First-principles data

gaseous WSF3⁺, cation of: trifluorosulfidotungsten / ωB97M-V//ωB97X-D3(BJ) / lowest-energy spin multiplicity 1
gaseous PtCl2(CO)2 / ωB97M-V//PBE0-D3(BJ) / ground-state 2S+1 1
gaseous GaCl(PH3), name: chloro(phosphine)gallium / ωB97M-V//ωB97X-D3(BJ) / lowest-energy spin multiplicity 1
gaseous BiF / ωB97M-V//PBE0-D3(BJ) (remark: spin-orbit coupling is treated only roughly) / spin multiplicity 2S+1 of the electronic ground state 3
gaseous MnCl(CO)3⁺, cation of: tricarbonylchloromanganese / ωB97M-V//ωB97X-D3(BJ) / lowest-energy spin multiplicity 6
gaseous Ru(MeCp)(NH2)⁺, cation of: amido(methylcyclopentadienyl)ruthenium / ωB97M-V//ωB97X-D3(BJ) / lowest-energy spin multiplicity 2
gaseous Hf(NMe2) / ωB97M-V//PBE0-D3(BJ) / spin multiplicity 2S+1 of the electronic ground state 2
gaseous Rh(CNMe)⁺, cation of: (methyl isocyanide)rhodium / ωB97M-V//ωB97X-D3(BJ) / lowest-energy spin multiplicity 3
gaseous Ir(CO), name: carbonyliridium / ωB97M-V//ωB97X-D3(BJ) / lowest-energy spin multiplicity 2
gaseous AsS2⁺, rearranged, cation of: arsenic disulfide / ωB97M-V//ωB97X-D3(BJ) / lowest-energy spin multiplicity 1
gaseous ZnPh⁺, cation of: phenylzinc / ωB97M-V//ωB97X-D3(BJ) / lowest-energy spin multiplicity 1
gaseous Ir(cyclo[C(CH2CH2)CHCHCHCH])(cod), cod: 1,5-cyclooctadiene / ωB97M-V//ωB97X-D3(BJ) / 2S+1 (ground state) 2
gaseous Zr(NH2)⁺, cation of: amidozirconium / ωB97M-V//ωB97X-D3(BJ) / lowest-energy spin multiplicity 3
gaseous W(PF3)6 / ωB97M-V//PBE0-D3(BJ) / spin multiplicity 2S+1 of the electronic ground state 1
gaseous IrF(CO)2, name: dicarbonylfluoroiridium / ωB97M-V//ωB97X-D3(BJ) / lowest-energy spin multiplicity 1
gaseous WMe3⁺, cation of: trimethyltungsten / ωB97M-V//ωB97X-D3(BJ) (remark: a ground state's spin is unsure) / lowest-energy spin multiplicity 3
gaseous IrCp(CNMe), name: (cyclopentadienyl)(methyl isocyanide)iridium / ωB97M-V//ωB97X-D3(BJ) (remark: a ground state's spin is unsure) / lowest-energy spin multiplicity 3
gaseous Mo(CO)3⁺, cation of: tricarbonylmolybdenum / ωB97M-V//ωB97X-D3(BJ) / lowest-energy spin multiplicity 2
gaseous Ga(NEt2)2⁻, anion of: bis(diethylamido)gallium / ωB97M-V//ωB97X-D3(BJ) / lowest-energy spin multiplicity 1
gaseous NbF2 / ωB97M-V//PBE0-D3(BJ) / spin multiplicity 2S+1 of the electronic ground state 4
gaseous Ni(NH3), name: amminenickel / ωB97M-V//ωB97X-D3(BJ) (remark: a ground state's spin is unsure; spin-contaminated) / lowest-energy spin multiplicity 1
gaseous Ta(NtBu)⁻, anion of: (tert-butylimido)tantalum / ωB97M-V//ωB97X-D3(BJ) / lowest-energy spin multiplicity 3
gaseous W(OMe)3, name: trimethoxotungsten / ωB97M-V//ωB97X-D3(BJ) / lowest-energy spin multiplicity 2
gaseous BiI2⁻, anion of: bismuth diiodide / ωB97M-V//ωB97X-D3(BJ) / lowest-energy spin multiplicity 3
gaseous WCp(CO), name: carbonyl(cyclopentadienyl)tungsten / ωB97M-V//ωB97X-D3(BJ) (remark: a ground state's spin is unsure) / lowest-energy spin multiplicity 6
gaseous PtBr4, name: platinum tetrabromide / ωB97M-V//ωB97X-D3(BJ) (remark: a ground state's spin is unsure) / lowest-energy spin multiplicity 3
gaseous CoCl2⁻, anion of: cobalt dichloride / ωB97M-V//ωB97X-D3(BJ) / lowest-energy spin multiplicity 3
gaseous WClBr⁻, anion of: bromochlorotungsten / ωB97M-V//ωB97X-D3(BJ) (remark: a ground state's spin is unsure; the ion may have a lower form) / lowest-energy spin multiplicity 6
gaseous OsOCl, name: chlorooxoosmium / ωB97M-V//ωB97X-D3(BJ) / lowest-energy spin multiplicity 2
gaseous Hf(NMe2)3⁺, cation of: tris(dimethylamido)hafnium / ωB97M-V//ωB97X-D3(BJ) / lowest-energy spin multiplicity 1
gaseous RuCl4⁻, anion of: ruthenium tetrachloride / ωB97M-V//ωB97X-D3(BJ) / lowest-energy spin multiplicity 4
gaseous Mo(OAc)3, name: tris(acetato)molybdenum / ωB97M-V//ωB97X-D3(BJ) / lowest-energy spin multiplicity 4